Simulation summary

With r2SCAN ΔSCF on r2SCAN+rVV10 geometries, we obtain for an O atom (in C2HF3O2; bonded to H and C) of reacted CF3COOH (inserted into a surface Si-Si bond) on Si(100)-(2×1), with one Cl on each dimer atom (coverage 0.85 per nm²) (remark: not checked against measurements; other products may be lower) a core-level O 1s binding-energy shift (relative to O bonded to H and C in gaseous CF3COOH) of -2.64 eV, an initial-state part of the O 1s shift (relative to O bonded to H and C in gaseous CF3COOH) of -0.26 eV and a final-state (screening) part of the O 1s shift (relative to O bonded to H and C in gaseous CF3COOH) of -2.38 eV.

Calculations on substitutional Cu on the Hf site (CuHf) in ordered Hf0.5Zr0.5O2 in No. 7 (polar orthorhombic phase, Hf and Zr in alternate (001) planes, charge -3, atom: O with 1 Hf at 1.98 Å, 1 Zr at 2.05 Å and 1 Cu at 2.11 Å, 2.1 Å from the defect) with r2SCAN ΔSCF (remark: such values missed their lab check) yield a core-level O 1s binding-energy shift (relative to the same site in the perfect crystal) of -0.76 eV, a core-level O 1s binding-energy shift (relative to the mean over O's sites in the perfect crystal) of -0.98 eV, an initial-state part of the O 1s shift (relative to the same site in the perfect crystal) of -0.60 eV and a final-state (screening) part of the O 1s shift (relative to the same site in the perfect crystal) of -0.16 eV.

Calculations on an O atom (neighbours Ga at 1.82 Å (which has 4 O), Zn at 1.91 Å (4 O), In at 2.13 Å (6 O)) in amorphous In-Ga-Zn oxide (In:Ga:Zn = 3:1:2) (defect-free, quenched sample 7) with HSE06 ΔSCF on r2SCAN geometries (remark: not checked against measurements; a learned potential made the glass) yield a core-level O 1s binding-energy shift (relative to its element's mean in the defect-free film) of 0.12 eV.

Calculations on an O atom (in C4H13HfN2O; bonded to H and Hf; accepting an H bond from O) of the adsorbed product of the step O-Hf(C5H5)(NMe2)2* + H2O → O-Hf(NMe2)2(OH)* + CpH (earlier: HfCp(NMe2)3 binds at O-H and loses NMe2 as HNMe2) on SiO2(101) (α-cristobalite, single SiOH: 4.9 nm⁻²) (coverage = 0.61/nm2) with PBEsol ΔSCF on r2SCAN+rVV10 geometries (remark: not checked against measurements; the product may have lower forms) yield a core-level O 1s binding-energy shift (relative to O bonded to 2 H in gaseous H2O) of -2.37 eV.

Calculations on an O atom (neighbours Ga at 1.83 Å (which has 4 O), Zn at 2.03 Å (4 O), In at 2.08 Å (4 O); 2.61 Å from the defect) at interstitial H (charge -1; as H on metal; nearest metals Zn at 1.7 Å, In at 2.1 Å, Zn at 2.9 Å, In at 2.9 Å and Ga at 3.3 Å) in reduced-density amorphous InGaZnO4 (ρ = 4.75 g cm⁻³) with LAK ΔSCF on r2SCAN geometries (remark: not checked against measurements; a learned potential made the glass; usually not the lowest form at this charge; without the cell's charged background, about 0.2 eV higher per unit of positive charge) yield a core-level O 1s binding-energy shift (relative to its element's mean in the defect-free film) of -0.55 eV.

With HSE06 ΔSCF, we obtain for an O atom (bonded to 1 Si at 1.58 Å and 1 Ga at 1.81 Å with an angle of 133°; 2.9 Å from the defect's centre; 3.2 Å into the amorphous SiO2 from the interface at the N face (000-1) of GaN) at interstitial H (charge -1; 4.0 Å into the amorphous SiO2 from the interface at the N face (000-1) of GaN) in a stack of GaN/SiO2 heterostructure formed on the polar surfaces of GaN (remark: atoms' shifts narrowly missed their lab check; one small model of the interface; atoms move off their sites; not converged with the cell's size) a core-level O 1s binding-energy shift (relative to the mean line inside the amorphous SiO2 without the defect) of -2.20 eV.

With PBEsol ΔSCF on r2SCAN+rVV10 geometries, we obtain for an O atom (in ClMoO2; bonded to Mo) of the adsorbed product of the step O-H* + MoO2Cl2 → O-MoO2Cl* + HCl on hydroxylated hexagonal La2O3(0001), with 10.0 OH per nm² (coverage 0.83 per nm²) (remark: its lab check passed, but had no case like this; one of several forms of this termination; the surface is metastable, as it has a lower form; the substrate's O line converged slowly; the product may have lower forms; a little less sure, as it converged slowly) a core-level O 1s binding-energy shift (relative to the substrate's own line) of 2.25 eV.

Calculations on a N–H defect pair (N_i–H_i) in m-hafnium oxide (charge +2, atom: O with 1 N at 1.44 Å and 3 Hf at 2.21 to 2.39 Å, 1.4 Å from the defect) with HSE06 ΔSCF on r2SCAN geometries (remark: such values missed their lab check) yield a core-level O 1s binding-energy shift (relative to the same site in the perfect crystal) of 3.41 eV and a core-level O 1s binding-energy shift (relative to the mean over O's sites in the perfect crystal) of 3.15 eV.

Calculations on an O atom (bonded to 2 Al at 1.69 to 1.70 Å with an angle of 129°; 1.2 Å into the amorphous Al2O3 from the interface) in a stack of Al2O3 on SiO2 (both amorphous) with HSE06 ΔSCF (remark: atoms' shifts narrowly missed their lab check; one small model of the interface) yield a core-level O 1s binding-energy shift (relative to the mean line inside the amorphous Al2O3) of -1.12 eV.

Calculations on an O atom (bonded to 2 Si at 1.63 to 1.67 Å with an angle of 135°; 2.4 Å from the defect's centre; 0.4 Å into the Si from the interface) at an O vacancy (charge 0; 1.4 Å into the amorphous SiO2 from the interface) in a stack of SiO2-covered Si(001) with HSE06 ΔSCF (remark: atoms' shifts narrowly missed their lab check; one small model of the interface; includes this model's interface dipole) yield a core-level O 1s binding-energy shift (relative to the mean line inside the amorphous SiO2 without the defect) of -1.45 eV.

With PBEsol ΔSCF on HSE06 geometries, we obtain for an O atom (bonded to 3 Al at 1.71 to 1.87 Å; 2.7 Å from the defect's centre; 5.2 Å into the amorphous Al2O3 from the interface at the Ga face (0001) of Al0.25Ga0.75N) at an O vacancy (charge +1; spin moment 1 μB; 3.2 Å into the amorphous Al2O3 from the interface at the N face (000-1) of Al0.25Ga0.75N) in a stack of Al2O3/Al0.25Ga0.75N(0001) interface (remark: atoms' shifts narrowly missed their lab check; one small model of the interface; the glass has partly ordered; the mean of any spin-split line) a core-level O 1s binding-energy shift (relative to the same atom without the defect) of 0.64 eV.

With HSE06 ΔSCF on r2SCAN geometries, we obtain for a vacancy–Na defect pair (VO–NaZn) in zinc oxide (ZnO) (charge +1, atom: O with 3 Zn at 1.91 to 1.92 Å and 1 Na at 2.16 Å, 2.2 Å from the defect) (remark: such values missed their lab check) a core-level O 1s binding-energy shift (relative to the perfect crystal) of -0.40 eV.